Crystal & Symmetry & Theory & Result & experimental value \\
\hline
thorium iridium boride ThIr$_3$B$_2$ & P6/mmm & r²SCAN & maximum phonon frequency 681 cm⁻¹; first moment of the normalized phonon density of states 222 cm⁻¹; θ$_D$ (from mean phonon frequency) 425 K; widest gap in the phonon density of states 22 cm⁻¹; phonon zero-point energy E$_{ZP}$ 41.2 meV per atom; mass-specific isochoric heat capacity at 298 K 0.158 J g⁻¹ K⁻¹ & - \\
barium magnesium phosphide BaMg$_2$P$_2$ & P$\bar{3}$m1 & r2SCAN+rVV10 & maximum phonon frequency 372 cm⁻¹; maximum ω$_{LO}$(Γ) 372 cm⁻¹; first moment of the normalized phonon density of states 209 cm⁻¹; θ$_D$ (from mean phonon frequency) 401 K; widest gap in the phonon density of states 0 cm⁻¹; phonon zero-point energy E$_{ZP}$ 38.8 meV per atom & - \\
lanthanum magnesium vanadium oxide La$_2$MgVO$_6$ & P2$_1$/c & r2SCAN+U & maximum phonon frequency 724 cm⁻¹; first moment of the normalized phonon density of states 331 cm⁻¹; θ$_D$ (from mean phonon frequency) 634 K; widest gap in the phonon density of states 11 cm⁻¹; phonon zero-point energy E$_{ZP}$ 61.5 meV per atom; mass-specific isochoric heat capacity at 298 K 0.440 J g⁻¹ K⁻¹ & - \\
zinc sulphide & P3m1 & r²SCAN & maximum phonon frequency 343 cm⁻¹; maximum ω$_{LO}$(Γ) 343 cm⁻¹; first moment of the normalized phonon density of states 213 cm⁻¹; θ$_D$ (from mean phonon frequency) 409 K; widest gap in the phonon density of states 61 cm⁻¹; phonon zero-point energy E$_{ZP}$ 39.7 meV per atom & ZnS (phase not stated): Debye temperature 315 K (calorimetric, low-temperature limit); ZnS (zincblende, F-43m): zone-centre LO phonon 351 cm⁻¹ (Raman) \\
Cu$_2$GeMnS$_4$ & I$\bar{4}$2m & r²SCAN & maximum phonon frequency 386 cm⁻¹; maximum ω$_{LO}$(Γ) 380 cm⁻¹; first moment of the normalized phonon density of states 209 cm⁻¹; θ$_D$ (from mean phonon frequency) 401 K; widest gap in the phonon density of states 65 cm⁻¹; phonon zero-point energy E$_{ZP}$ 38.8 meV per atom & - \\
FeOPdTe & P4/nmm & r²SCAN & maximum phonon frequency 563 cm⁻¹; first moment of the normalized phonon density of states 193 cm⁻¹; θ$_D$ (from mean phonon frequency) 369 K; widest gap in the phonon density of states 0 cm⁻¹; phonon zero-point energy E$_{ZP}$ 35.8 meV per atom; mass-specific isochoric heat capacity at 298 K 0.297 J g⁻¹ K⁻¹ & - \\
cesium neodymium sulfide CsNdS$_2$ & R$\bar{3}$m & r2SCAN+rVV10 & maximum phonon frequency 282 cm⁻¹; maximum ω$_{LO}$(Γ) 282 cm⁻¹; first moment of the normalized phonon density of states 146 cm⁻¹; θ$_D$ (from mean phonon frequency) 280 K; widest gap in the phonon density of states 21 cm⁻¹; phonon zero-point energy E$_{ZP}$ 27.2 meV per atom & - \\
Cu$_2$S$_2$SiTe$_2$Zn & Fmm2 & r²SCAN & maximum phonon frequency 444 cm⁻¹; maximum ω$_{LO}$(Γ) 444 cm⁻¹; first moment of the normalized phonon density of states 183 cm⁻¹; θ$_D$ (from mean phonon frequency) 351 K; widest gap in the phonon density of states 73 cm⁻¹; phonon zero-point energy E$_{ZP}$ 34.0 meV per atom & - \\